When adsorbed HCO on the iridium (211) surface already bearing 1.6 methylcyclopentadienyl groups per square nanometer (1.82 nm² cell) is calculated with optB88-vdW//rev-vdW-DF2 (remark: the same calculation in rev-vdW-DF2 missed its lab check on clean surfaces; the clean surface's cell may differ in width), the weakening of adsorption relative to the clean surface (positive if weaker) is -0.02 eV. We ran r2SCAN+rVV10 on rev-vdW-DF2 geometries on an ordered monolayer of the thiol C10H5F17S (R-SH → RS* + ½ H2, R = 1H,1H,2H,2H-perfluorodecyl) on bare Re(0001) (3.05 molecules per nm², 1 per cell) (remark: not checked against measurements) and found that its energy change per molecule on reaction of the gas with the uncoated surface (negative if energy is released) is -3.22 eV and its Φ_bare is 5.17 eV. When an O vacancy near the interface of orthorhombic Hf0.5Zr0.5O2(100) on amorphous Al2O3 (2.1 Å into the orthorhombic Hf0.5Zr0.5O2 from interface 1, at a site bonded to 2 Hf + 1 Zr) is calculated with HISS (remark: one site in one model; the same calculation in HSE06 missed its lab check), the E(+2/+1) − Ev, orthorhombic Hf₀.₅Zr₀.₅O₂ is 4.72 eV, the E(+1/0) − Ev, orthorhombic Hf₀.₅Zr₀.₅O₂ is 5.12 eV and the E(0/-2) − Ev, orthorhombic Hf₀.₅Zr₀.₅O₂ is 6.12 eV. When the gas-phase abstraction Rh(MeCp)(chd) + CH3 → Rh(cyclo[C(CH2)CHCHCHCH])(chd) + CH4 (chd: 1,3-cyclohexadiene) is calculated with transition-state theory with Eckart tunneling on PBE0-D3(BJ)//ωB97X-D3(BJ) (remark: not checked against measurements), the log₁₀ of the rate coefficient in cm³ molecule⁻¹ s⁻¹ at 100 °C in the high-pressure limit is -16.8, the log₁₀ of the rate coefficient in cm³ molecule⁻¹ s⁻¹ at 200 °C in the high-pressure limit is -16.2, the log₁₀ of the rate coefficient in cm³ molecule⁻¹ s⁻¹ at 300 °C in the high-pressure limit is -15.7 and the log₁₀ of the rate coefficient in cm³ molecule⁻¹ s⁻¹ at 400 °C in the high-pressure limit is -15.3. When the band of the Si-O stretch of OH bonded to Si (mixed with the bend of OH bonded to Si; motion of the slab's own bonds; the lower in wavenumber of 2 such; one mode per cell) at the reacting site before the step O-MoOCl3* + H2S → O-MoOCl2(SH)* + HCl (earlier: MoOCl4 binds at O-H and loses Cl as HCl) on (101) surface of α-cristobalite SiO₂ with 4.9 Q³ silanols/nm² (1.6 nm² cell) is calculated with PBEsol (remark: not checked against measurements; less sure, as it couples to atoms that were held; rough, from few k-points), the IR intensity per cell summed over both in-plane directions is 720 km/mol. When Cl on O's site in amorphous Ga-Zn oxide (Ga:Zn = 1:5) (mean over sites) is calculated with HSE06 (remark: a learned potential made the glass; not checked against measurements), the Fermi level, counted upwards from the conduction band minimum, at which the ion takes two electrons and parts into a neutral O vacancy and a distant ion (charge +1) is 0.16 eV. We ran LDA on a bilayer of H-MoSTe (S-Mo-Te from the bottom) on H-MoSTe (Te-Mo-S from the bottom) in AbA BcB stacking (sites lettered from the bottom, anions in capitals) (remark: not checked against measurements; rough, as the gap is nearly or fully closed) and found that its spacing of the atomic planes bounding the van der Waals gap is 2.778 Å, its potential step (top vacuum minus bottom vacuum) is -120.1 mV, its rigid-layer shear mode frequency is 20.7 cm-1, its rigid-layer LBM frequency is 33.4 cm-1, its splitting between the two highest valence bands at K is 120 meV and its ΔV (electrostatic potential averaged over atomic sites, top layer − bottom layer) is -117.7 mV. We ran LAK on r2SCAN geometries on an H atom (neighbours Zn at 1.73 Å (which has 4 O), In at 1.88 Å (3 O); nearest O at 2.42 and 2.61 Å) at an O vacancy holding two H (charge 0; as two H on metals; the missing O was bonded to 2 In and 1 Ga; nearest metals In at 1.8 Å, Ga at 2.0 Å, In at 2.9 Å, Zn at 3.1 Å and In at 3.3 Å) in amorphous InGaZnO_x (In/Ga/Zn molar ratio 3/1/1) (remark: such values missed their lab check, which had only other elements; a learned potential made the glass; includes a lasting rearrangement of the glass) and found that its nuclear quadrupole coupling constant C_Q of ²H is 0.053 MHz and its ηQ is 0.41. When a Cl atom (bonded to Hf of the surface; accepting an H bond from O) of reacted GeCl4 (split into Cl3Ge (on Hf and O) and Cl (on Hf)) on HfO₂(-111) (monoclinic, hydroxylated, 2.3 terminal OH nm⁻² + 2.3 bridging OH nm⁻²) (coverage 0.76 per nm²) is calculated with HSE06 ΔSCF on r2SCAN+rVV10 geometries (remark: its lab check passed, but had no case like this; other products may be lower), the Cl 2p3/2 core ionization energy (relative to the vacuum level of the surface with no adsorbate, calibrated using one experimental peak) is 202.86 eV. We ran HSE06 on r2SCAN geometries on an O atom (bonded to 1 In, 1 Ga and 1 Zn; 3.01 Å from the defect) at an O vacancy holding one H (charge -1; as H on metal; the missing O was bonded to 1 In, 1 Ga and 1 Zn; nearest metals Ga at 1.7 Å, In at 2.2 Å, Zn at 2.4 Å, Zn at 3.1 Å and Zn at 3.2 Å) in amorphous InGaZnO_x (In/Ga/Zn molar ratio 1/1/2) (remark: such values missed their lab check; a learned potential made the glass; it may ionize in a larger cell; metals trap two of the electrons, and in HSE06 such forms are almost never as stable as charge +1) and found that its ¹⁷O quadrupolar coupling constant C_Q is 5.54 MHz. We ran DD-r2SCAN on a N_Si-Ge_Si pair in diamond cubic silicon (Fd-3m) (net spin 1 μB at charge 0 and 0 μB at charge -1) (remark: such values missed their lab check) and found that its vertical luminescence energy for conduction-band electron capture, initial defect charge 0 is 0.07 eV, its vertical electron photoionization energy of the defect in charge state -1 is 0.58 eV, its Eem for hole capture at q = -1 (vertical, if radiative) is 0.57 eV and its E_opt (vertical), hole photoionization to the valence band from charge 0 is 1.08 eV. When gaseous [GaI3]2 (name: gallium triiodide dimer) is calculated with binary-encounter-Bethe (BEB) theory on G0W0 levels//ωB97X-D3(BJ) (remark: not checked against measurements), the kiz (Maxwellian, Te = 2 eV) is 2e-15 m³/s, the kiz (Maxwellian, Te = 3 eV) is 1.4e-14 m³/s, the kiz (Maxwellian, Te = 5 eV) is 8e-14 m³/s and the kiz (Maxwellian, Te = 10 eV) is 3.4e-13 m³/s.